GaSnON [Pca2$_{1}$, no. 29], T = 600 K by r2SCAN+rVV10 => lattice contribution to the thermal conductivity parallel to a 14 W/mK, phonon thermal conductivity along b 1.9 W/mK, lattice part of the thermal conductivity along c 17 W/mK
MgPt$_{3}$O$_{6}$ [Cmmm, no. 65], p-type conduction by HSE06 + spin-orbit coupling => Seebeck coefficient (1e+18 cm⁻³ doping, 900 K) 664 μV/K, Seebeck coefficient (1e+19 cm⁻³ doping, 900 K) 529 μV/K, Seebeck coefficient (1e+20 cm⁻³ doping, 900 K) 330 μV/K, Seebeck coefficient (1e+21 cm⁻³ doping, 900 K) 118 μV/K
FeIn(BO$_{3}$)$_{2}$ [R$\bar{3}$, no. 148] by r2SCAN+U => maximum phonon frequency 1365 cm⁻¹, highest LO phonon frequency at Γ 1365 cm⁻¹, average phonon frequency ⟨ω⟩ 532 cm⁻¹, Debye characteristic temperature from the first moment of the phonon spectrum 1021 K, largest phonon DOS gap 282 cm⁻¹, E$_{ZPE}$ 99.0 meV/atom
Na$_{2}$CuP$_{2}$O$_{7}$ [C2/c, no. 15], T = 300 K by r2SCAN meta-GGA => median heat-carrier MFP 14 nm, median group velocity of heat-carrying phonons 2.5 km s⁻¹, median τ of heat-carrying phonons 5.0 ps
Sr$_{6}$Bi$_{2}$O$_{11}$ [P1, no. 1] by r2SCAN meta-GGA (remark: signs depend on the cell's orientation) => r$_{53}$ 0.48 pm/V, r$_{11}$ -0.34 pm/V, r$_{23}$ -0.33 pm/V, r$_{21}$ 0.25 pm/V, r$_{13}$ 0.24 pm/V, r$_{42}$ 0.21 pm/V
ZnCoP$_{2}$O$_{7}$ [P2$_{1}$/c, no. 14] by r2SCAN+U => ΔE$_{hull}$ 0.0 meV/atom, density ρ 4.09 g/cc
CuPO$_{3}$ [R$\bar{3}$, no. 148], conduction electrons by HSE06 + spin-orbit coupling => Seebeck coefficient (1e+18 cm⁻³ doping, 600 K) -565 μV/K, Seebeck coefficient (1e+19 cm⁻³ doping, 600 K) -367 μV/K, Seebeck coefficient (1e+20 cm⁻³ doping, 600 K) -180 μV/K, Seebeck coefficient (1e+21 cm⁻³ doping, 600 K) -42 μV/K
CrF$_{3}$ [R$\bar{3}$c, no. 167] by PBEsol+U => ion-clamped dielectric constant 2.94, ε$_{ionic}$ 2.91, RI 1.72, n$_{max}$ − n$_{min}$ 0.039, sub-gap reflectivity R 0.069, electronic contribution to the polarizability 4.42 Å³ per formula unit; vs expt.: refractive index 1.568 (at 589 nm, in the basal plane)
silver manganese fluoride (AgMnF₄) [No. 14] by r2SCAN+U => V/N 13.0 Å³/atom
CdZnTeSe [R3m, no. 160] by r2SCAN and r2SCAN+rVV10 (remark: signs depend on the cell's orientation) => r$_{33}$^el 3.54 pm/V, r$_{22}$^el -3.12 pm/V, r$_{51}$^el -2.32 pm/V, r$_{13}$^el -2.33 pm/V
Sr$_{2}$CaP$_{2}$ [Cmc2$_{1}$, no. 36] by r2SCAN and r2SCAN+rVV10 => static relative permittivity 14.4
GaAlP2 [P-4m2] by r2SCAN meta-GGA => average vibrational frequency of the gallium atoms 177 cm⁻¹, average vibrational frequency of the aluminum atoms 316 cm⁻¹, average vibrational frequency of the phosphorus atoms 313 cm⁻¹
tetragonal AgInS$_{2}$, conduction electrons by HSE06 + spin-orbit coupling => Seebeck coefficient (1e+18 cm⁻³ doping, 300 K) -266 μV/K, Seebeck coefficient (1e+19 cm⁻³ doping, 300 K) -102 μV/K, Seebeck coefficient (1e+20 cm⁻³ doping, 300 K) -28 μV/K
SrAg$_{4}$Sb$_{2}$ [R$\bar{3}$m, no. 166], p-type conduction by HSE06 + spin-orbit coupling => Seebeck coefficient (1e+18 cm⁻³ doping, 900 K) -34 μV/K, Seebeck coefficient (1e+19 cm⁻³ doping, 900 K) -34 μV/K, Seebeck coefficient (1e+20 cm⁻³ doping, 900 K) -31 μV/K, Seebeck coefficient (1e+21 cm⁻³ doping, 900 K) 20 μV/K
CaBi(BO$_{3}$)$_{2}$ [R$\bar{3}$, no. 148] by r2SCAN meta-GGA => 298 K rms displacement ⟨u_c²⟩^(1/2) of oxygen atoms 0.118 Å, square root of the mean-square displacement (MSD) of O along an axis normal to c at 298 K 0.090 Å
Ba$_{2}$Ta$_{15}$O$_{32}$ [R$\bar{3}$, no. 148], T = 600 K by r2SCAN meta-GGA => phonon frequency at which cumulative κ$_{lat}$ reaches 50% of the total 41 cm⁻¹, phonon frequency at which cumulative κ$_{lat}$ reaches 90% of the total 163 cm⁻¹
VRuAs [F$\bar{4}$3m, no. 216], p-type conduction by HSE06 + spin-orbit coupling => Seebeck coefficient (1e+18 cm⁻³ doping, 300 K) 623 μV/K, Seebeck coefficient (1e+19 cm⁻³ doping, 300 K) 426 μV/K, Seebeck coefficient (1e+20 cm⁻³ doping, 300 K) 234 μV/K, Seebeck coefficient (1e+21 cm⁻³ doping, 300 K) 75 μV/K
Na$_{5}$Zr$_{2}$F$_{13}$ [C2/m, no. 12], conduction electrons by HSE06 + spin-orbit coupling (remark: The electrons are so heavy that they may hop rather than move in bands, which the calculation assumes) => Seebeck coefficient (1e+18 cm⁻³ doping, 900 K) -802 μV/K, Seebeck coefficient (1e+19 cm⁻³ doping, 900 K) -604 μV/K, Seebeck coefficient (1e+20 cm⁻³ doping, 900 K) -406 μV/K, Seebeck coefficient (1e+21 cm⁻³ doping, 900 K) -206 μV/K
HoMoO4F [P21/c] by r2SCAN meta-GGA => root-mean-square displacement of Ho along one axis at 0 K 0.031 Å, root-mean-square displacement of Mo along one axis at 0 K 0.034 Å, root-mean-square displacement of O along one axis at 0 K 0.061 Å, root-mean-square displacement of F along one axis at 0 K 0.062 Å
Na$_{3}$BS$_{3}$ [C2/c, no. 15], p-type conduction by r2SCAN + spin-orbit coupling => Seebeck coefficient (1e+18 cm⁻³ doping, 600 K) 788 μV/K, Seebeck coefficient (1e+19 cm⁻³ doping, 600 K) 590 μV/K, Seebeck coefficient (1e+20 cm⁻³ doping, 600 K) 392 μV/K, Seebeck coefficient (1e+21 cm⁻³ doping, 600 K) 196 μV/K
Cs2TiF6 [P-3m1] by r2SCAN meta-GGA (remark: without LO-TO splitting) => highest optical phonon frequency at Γ 589 cm⁻¹
CaY$_{2}$PtO$_{6}$ [P2$_{1}$/c, no. 14] by r2SCAN meta-GGA => conduction-band Fröhlich electron–phonon coupling constant 5.33, polaron binding energy E$_{pol}$ (electron) 285 meV, Fröhlich polaron coupling constant for holes 3.43, polaron binding energy for holes 182 meV, polaron-renormalized hole effective mass 3.3 m_0, mean polar LO phonon energy 50 meV
Ag$_{2}$FeSnSe$_{4}$ [Pmn2$_{1}$, no. 31] by r2SCAN+rVV10 => calculated electronic band gap 0.25 eV
BaNbVO$_{6}$ [P3, no. 143] by r2SCAN meta-GGA => ordinary refractive index 2.183, refractive index n$_{c}$ (E ∥ c) 1.802